First-principles data

With MACE-MPA-0 (machine-learned potential), we obtain for AlCuRbN2 (space group P-4m2) (biaxial ε_∥ = -0.5%, (001) plane) a strain energy E_s of 0.300 meV atom⁻¹ and an average in-plane stress (σ_xx + σ_yy)/2 (tensile > 0) of -0.585 GPa. With GGA-PBE, we obtain for Ga3InN4 (space group Cm) (biaxial ε_∥ = -1.5%, (100) plane) a strain energy E_s of 6.151 meV atom⁻¹ and an average in-plane stress (σ_xx + σ_yy)/2 (tensile > 0) of -5.227 GPa. With GGA-PBE, we obtain for Ta3VO10 (space group Pm) (+1.6% biaxial strain in the (001) plane, other dimensions held) a strain energy E_s of 6.647 meV atom⁻¹ and an average in-plane stress (σ_xx + σ_yy)/2 (tensile > 0) of 4.966 GPa. Calculations on 24R-SiC (space group R3m) (+2.4% strain along the [1-100] axis, no transverse cell relaxation) with GGA-PBE yield a strain energy E_s of 8.757 meV atom⁻¹ and an applied uniaxial stress (σ > 0 for tension) of 11.04 GPa. Calculations on NbTaO5 (space group P2/m) ((001)-plane biaxial strain: +2.25%, cell clamped out of plane) with MACE-MPA-0 (machine-learned potential) (remark: doubtful: it relaxed to a cell whose proportions differ from the given one's by over 8%) yield a strain energy E_s of 4.429 meV atom⁻¹ and an average in-plane stress (σ_xx + σ_yy)/2 (tensile > 0) of 1.713 GPa. Calculations on PdAuSn8 (space group C222) (-0.75% biaxial strain in the (001) plane) with GGA-PBEsol (remark: doubtful) yield a strain energy E_s of 1.232 meV atom⁻¹. With LDA, we obtain for cubic SrF2 (space group Fm-3m) (-0.75% biaxial strain in the (001) plane) a strain energy E_s of 0.802 meV atom⁻¹ and an average in-plane stress (σ_xx + σ_yy)/2 (tensile > 0) of -1.142 GPa. With GGA-PBEsol, we obtain for In3Ga4P7 (space group R3m) (-3% biaxial strain in the (0001) plane) a strain energy E_s of 21.57 meV atom⁻¹ and an average in-plane stress (σ_xx + σ_yy)/2 (tensile > 0) of -5.300 GPa. With MACE-MPA-0 (machine-learned potential), we obtain for CoMnTa6C8 (space group C2/m) (biaxial ε_∥ = +1%, (100) plane) a strain energy E_s of 2.770 meV atom⁻¹ and an average in-plane stress (σ_xx + σ_yy)/2 (tensile > 0) of 4.260 GPa. Calculations on a 2D sheet of C (under an in-plane biaxial strain of +3%) with GGA-PBEsol yield a strain energy E_s of 57.27 meV atom⁻¹ and an average in-plane stress (tensile positive) of 10.98 N/m. Calculations on Ni3MgO4 (space group R-3m) (biaxial ε_∥ = -2.4%, (11-20) plane) with PET-OMat-S (machine-learned potential) yield a strain energy E_s of 11.19 meV atom⁻¹ and an average in-plane stress (σ_xx + σ_yy)/2 (tensile > 0) of -8.303 GPa. Calculations on TiRu3O8 (space group C2/m) (-1% uniaxial strain along [001]) with GFN1-xTB (tight binding) yield a strain energy E_s of 0.010 meV atom⁻¹ and an applied uniaxial stress (σ > 0 for tension) of -1.199 GPa. Calculations on SiGe (space group Imm2) (+1% biaxial strain in the (010) plane, other dimensions held) with PET-OMAD-S (machine-learned potential) yield a strain energy E_s of 2.377 meV atom⁻¹ and an average in-plane stress (σ_xx + σ_yy)/2 (tensile > 0) of 1.764 GPa. With GFN1-xTB (tight binding), we obtain for WMoS2Se2 (space group P3m1) (+1% uniaxial strain along [11-20]) a strain energy E_s of 0.872 meV atom⁻¹ and an applied uniaxial stress (σ > 0 for tension) of 1.517 GPa. With rigid-ion Morse (force field), we obtain for Sc2O3 (space group R-3c) (+1% uniaxial deformation along [0001]) a strain energy E_s of 0.818 meV atom⁻¹ and an applied uniaxial stress (σ > 0 for tension) of 2.214 GPa. With SevenNet-l3i5+D3(BJ) (machine-learned potential), we obtain for InAl3As4 (space group Amm2) (-0.5% biaxial strain in the (010) plane) a strain energy E_s of 0.439 meV atom⁻¹ and an average in-plane stress (σ_xx + σ_yy)/2 (tensile > 0) of -0.581 GPa. Calculations on spinel Ni2GeO4 (biaxial ε_∥ = +0.75%, (001) plane) with rigid-ion Morse (force field) yield a strain energy E_s of 0.964 meV atom⁻¹ and an average in-plane stress (σ_xx + σ_yy)/2 (tensile > 0) of 2.010 GPa. Calculations on PdCo3 (space group P-3m1) (-3% uniaxial deformation along [0001]) with MEAM (force field) yield a strain energy E_s of 9.962 meV atom⁻¹ and an applied uniaxial stress (σ > 0 for tension) of -8.713 GPa. Calculations on CuPt-ordered AlGaAs2 (+3% uniaxial deformation along [1-100]) with GGA-PBE yield a strain energy E_s of 6.752 meV atom⁻¹ and an applied uniaxial stress (σ > 0 for tension) of 3.051 GPa. Calculations on a sheet of Bi4SeTe5 (+3.6% uniaxial strain in its plane, at right angles to a shortest lattice vector, other dimensions held) with PET-OMAD-S+D3(BJ) (machine-learned potential) yield a strain energy E_s of 5.743 meV atom⁻¹ and a 2D uniaxial stress σ (positive in tension) of 1.591 N/m. Calculations on Cd6S3Se2Te (space group P3m1) ((0001)-plane biaxial strain: +1.5%, cell clamped out of plane) with Stillinger-Weber (force field) yield a strain energy E_s of 4.885 meV atom⁻¹ and an average in-plane stress (σ_xx + σ_yy)/2 (tensile > 0) of 1.863 GPa. Calculations on Li8PbO6 (space group R-3) (+1.6% uniaxial strain along [0001], other dimensions held) with GGA-PBEsol yield a strain energy E_s of 0.860 meV atom⁻¹ and an applied uniaxial stress (σ > 0 for tension) of 2.501 GPa. Calculations on Hf3Al4C6 (space group R-3m) (biaxial ε_∥ = -1.5%, (0001) plane) with PET-OMAD-S (machine-learned potential) yield a strain energy E_s of 7.866 meV atom⁻¹ and an average in-plane stress (σ_xx + σ_yy)/2 (tensile > 0) of -7.291 GPa. With MACE-MPA-0 (machine-learned potential), we obtain for Pt3GeSi (space group Cmcm) (biaxial ε_∥ = -3%, (001) plane) a strain energy E_s of 18.68 meV atom⁻¹ and an average in-plane stress (σ_xx + σ_yy)/2 (tensile > 0) of -5.999 GPa. With GGA-PBEsol, we obtain for Ti2CGe MAX phase (+3% strain along the [0001] axis, no transverse cell relaxation) a strain energy E_s of 9.280 meV atom⁻¹ and an applied uniaxial stress (σ > 0 for tension) of 8.503 GPa. With GGA-PBE, we obtain for Mg3N2O8 (space group P21/c) (-1% uniaxial deformation along [001]) a strain energy E_s of 0.505 meV atom⁻¹ and an applied uniaxial stress (σ > 0 for tension) of -1.160 GPa. Calculations on anatase TiO2 (space group I41/amd) (+1% uniaxial deformation along [001]) with rigid-ion Morse (force field) yield a strain energy E_s of 0.445 meV atom⁻¹ and an applied uniaxial stress (σ > 0 for tension) of 1.240 GPa. With PET-MAD-S 1.6+D3(BJ) (machine-learned potential), we obtain for Ga4Al2SbPAs4 (space group C2) (+2% biaxial strain in the (001) plane, other dimensions held) a strain energy E_s of 8.375 meV atom⁻¹ and an average in-plane stress (σ_xx + σ_yy)/2 (tensile > 0) of 2.806 GPa. With GGA-PBE, we obtain for PbIn2P2 (space group Cmcm) (-1.6% uniaxial deformation along [100]) a strain energy E_s of 2.448 meV atom⁻¹ and an applied uniaxial stress (σ > 0 for tension) of -1.827 GPa. Calculations on ZnK4CSe (space group R3m) (biaxial ε_∥ = -2%, (0001) plane) with GGA-PBE yield a strain energy E_s of 3.087 meV atom⁻¹ and an average in-plane stress (σ_xx + σ_yy)/2 (tensile > 0) of -0.804 GPa. Calculations on Na4SeSO8 (space group F222) (-3.6% uniaxial strain along [100]) with r²SCAN yield a strain energy E_s of 3.943 meV atom⁻¹ and an applied uniaxial stress (σ > 0 for tension) of -2.672 GPa. Calculations on MgGeN2 (space group R3m) (-1% biaxial strain in the (0001) plane) with LDA yield a strain energy E_s of 2.570 meV atom⁻¹ and an average in-plane stress (σ_xx + σ_yy)/2 (tensile > 0) of -3.590 GPa.